First-principles data

Within GGA-PBEsol, a neutral Nb vacancy in Nb2VSi6 (space group C222) (36-atom cell) is found to have an average outward breathing displacement of the defect's nearest neighbours of -0.086 Å and a maximum atomic displacement in the host lattice of 0.180 Å.
Within GGA-PBEsol, a neutral Ti vacancy in Ti2BSn (space group P63/mmc) (32-atom cell) is found to have an average outward breathing displacement of the defect's nearest neighbours of -0.107 Å and a maximum atomic displacement in the host lattice of 0.107 Å.
Within GGA-PBEsol, a neutral Mg-on-Zn antisite in MgZnO2 (space group P4/mmm) (under -0.75% of biaxial strain in the (001) plane, 32-atom cell) is found to have an average outward breathing displacement of the defect's nearest neighbours of -0.022 Å and a maximum atomic displacement in the host lattice of 0.031 Å.
A neutral Ti vacancy (site 2 of 3) in Ti5C2N3 (space group R-3m) (40-atom cell) was studied in GGA-PBEsol, where its average outward breathing displacement of the defect's nearest neighbours equals 0.072 Å and its maximum atomic displacement in the host lattice equals 0.072 Å.